Crystal & Symmetry & System & Theory & Remark & Result \\
\hline
(110) tetragonal Zr$_2$FePd surface & P4/mmm & slab thickness = 9.0 Å & v2-sregTM & - & magnetic moment per atom 0.1 Bohr magnetons per atom \\
trigonal BaMoSbO$_6$ & P312 & neutral antimony self-interstitial (Sb$_{\mathrm{i}}$), 27-atom cell, μ$_i$ = μ$_i$(pure element) & r²SCAN & doubtful: the cell, or its vacuum, may be too small for this result & defect formation enthalpy ΔH$_f$ 4.9 eV \\
Ti2Ni5Pd & I4/mmm & - & MACE-MPA-0 (machine-learned potential) & - & shear sound speed (polycrystalline) 3.346 km/s; θ$_D$ from the mean sound velocity 480.0 K \\
orthorhombic IrNi$_6$Cu & Fmmm & - & GGA-PBEsol & - & magnetic moment per atom 0.4 Bohr magnetons per atom \\
(001) orthorhombic ScTi$_3$ surface & Pmmn & slab thickness = 10.4 Å & r²SCAN & - & mean nearest-neighbor separation 2.829 Å; vertical distance between the film's topmost and bottommost nuclei 9.151 Å; separation of the closest pair of atoms 2.763 Å \\
La2Cu2Ga & C2/m & neutral Ga-on-Cu antisite, 35-atom cell, from the pure elements & MACE-MPA-0 (machine-learned potential) & doubtful: it relaxed to a cell whose proportions differ from the given one's by over 8% & defect formation enthalpy ΔH$_f$ -0.6 eV \\
WAlO4 & Cmmm & B substituting for O (next to 1 Al and 2 W), 12.5% B & LDA & - & mean density of states in a window of roughly ±0.4 eV centred on E$_F$ 0.293 states/eV per atom \\
(11$\bar{2}$0) trigonal AuInSb surface & P3m1 & slab thickness = 12.2 Å & HSE & doubtful: it includes the strain energy of another functional's geometry & surface energy σ 0.5 J/m² \\
(010) triclinic Ba$_2$Se$_3$ surface & P$\bar{1}$ & slab thickness = 9.8 Å & HSE & - & electron affinity 1.7 eV \\
tetragonal MgCd$_5$Te$_6$ & P$\bar{4}$m2 & neutral cadmium self-interstitial (Cd$_{\mathrm{i}}$), 24-atom simulation cell & HSE & - & theoretical ε(lowest unoccupied) − ε(highest occupied) 0.000 eV \\
Y5RuCu4 & - & (110) film, about 7 Å thick & r²SCAN & - & electron work function 3.4 eV \\
ZnPS3 & - & neutral S vacancy (site 2 of 3) in a sheet, 30-atom cell & HSE & doubtful & electron affinity 3.4 eV \\
monoclinic beryllium diphosphide & C2/c & - & mBEEF & - & theoretical max. energy gap near E$_F$ 1.281 eV; theoretical ε(lowest unoccupied) − ε(highest occupied) 1.281 eV \\
monoclinic Sc$_3$Ni$_4$P$_4$ & C2/m & neutral missing phosphorus atom (V$_{\mathrm{P}}$) (9-fold site), 33-atom simulation cell & mBEEF & - & mean density of states in a window of roughly ±0.4 eV centred on E$_F$ 0.419 states/eV per atom \\
Ba5SeS3Te & Cm & - & r²SCAN & doubtful & electron effective mass 0.43 mₑ \\
δ′-dititanium nitride & - & sulfur substitutional on nitrogen (S$_{\mathrm{N}}$), substitution level 1/10 & PET-MAD-S 1.6 (machine-learned potential) & - & ΔE$_{sub}$ 2.6 eV \\
(11$\bar{2}$0) rhombohedral YSc$_2$Pd$_4$Zn surface & R$\bar{3}$m & slab thickness = 9.1 Å & HISS & - & theoretical electronic band gap 0.0 eV \\
rhombohedral AcGaF$_6$ & R$\bar{3}$m & - & PET-MAD-S 1.6 (machine-learned potential) & - & V/N 13 A^3/atom \\
(100) tetragonal BaMnPF surface & P4/nmm & slab thickness = 7.9 Å & HSE & - & electron work function 2.7 eV \\
tetragonal NbRu$_3$Co$_2$Al$_4$ & P4mm & neutral missing aluminum atom (V$_{\mathrm{Al}}$) (site 3 of 4), 40-atom simulation cell & r²SCAN & - & mean density of states in a window of roughly ±0.4 eV centred on E$_F$ 0.552 states/eV per atom; spin polarization near E$_F$ 3.04 %; total spin magnetic moment of the cell 9.347 μB; maximum spin magnetic moment on a single atom 1.433 μB \\
cubic RuCu$_3$Al$_8$ & Pm$\bar{3}$m & - & optB88-vdW & - & mean density of states in a window of roughly ±0.4 eV centred on E$_F$ 0.423 states/eV per atom \\
luzonite Cu$_3$AsS$_4$ & - & zinc substitutional on arsenic (Zn$_{\mathrm{As}}$), substitution level 1/5 & r²SCAN & - & mean density of states in a window of roughly ±0.4 eV centred on E$_F$ 0.389 states/eV per atom \\
MnFe & P-6m2 & Mo substituting for Fe, 1 in 18 & HSE & - & ΔE$_{sub}$ -1.1 eV \\
MnZn2N3 & Cmc21 & (110) surface, 9.4 Å film & WC & not the ground state & mean density of states in a window of roughly ±0.2 eV centred on E$_F$ 0.320 states/eV per atom; spin polarization near E$_F$ 45.78 %; maximum spin magnetic moment on a single atom 2.049 μB \\